Simulation summary

formula, symmetry, system, method, remark, result
ZrCoHg, P-62m, -, MACE-MPA-0 (machine-learned potential), -, G_Hill 31.64 GPa; modulus of elasticity (Hill average) 87.99 GPa; elastic tensor component C11 154.3 GPa; elastic tensor component C12 121.7 GPa; elastic tensor component C13 120.5 GPa; elastic tensor component C33 174.0 GPa
Y3RhIn2Al3, P-62m, "(10-10) surface, 6.2 Å film", DFT (LDA), -, WF 3.57 eV
orthorhombic Ge2Si3, #74, "neutral native Si interstitial, 50-atom cell, Ge-rich", r²SCAN-L, doubtful: it includes the strain energy of another functional's geometry, E_form 4.48 eV
MgBe2S3, Cc, "Se substituting for S (next to 2 Be), 1 in 18", DFT-r2SCAN, -, "cell parameter a 6.289 Å; lattice constant b 11.01 Å; cell parameter along the c axis 6.216 Å; doped-site bond distance d_avg, averaged over the 2 nearest neighbours 2.205 Å; ΔV/V (per-atom volumes) 0.888 %"
trigonal Cu2Al3, #164, "Mg dopant on an Al site (11-fold site), 1 in 18", PET-OMAD-S (machine-learned potential), -, substitutional energy -0.09 eV
rhombohedral GaAlAsSb, #160, -, PET-MAD-S 1.6 (machine-learned potential), -, bulk modulus 57 GPa
Fr2Ni3S4, Fmmm, -, DFT-PBEsol, -, heat of formation -0.77 eV/atom
hexagonal Mg6RhBi2 (10-10), #189, 7.0 Å film, DFT-HSE06, -, calculated bandgap 0.00 eV
BaMgZn2, R-3m, -, DFT-r2SCAN, -, heat of formation -0.16 eV/atom
monoclinic BaSb3, #12, "Bi dopant on a Sb site (3-fold site), 1 in 24", optB88-vdW, -, N(E) within ~0.4 eV of EF 0.203 states/eV per atom
tetragonal Mg4ZnIn5 (1 1 0), #123, 6.7 Å film, DFT (LDA), doubtful, N(E) within ~0.2 eV of EF 0.479 states/eV per atom
MgMnCr4Se8, F-43m, "neutral Cr vacancy, 28-atom cell", DFT-HSE06, -, calculated largest energy gap near the Fermi level 0.276 eV; calculated energy separation between the highest filled and lowest empty states 0.000 eV; M_tot per cell 28 μ_B; maximum atom-resolved spin moment 4.404 μ_B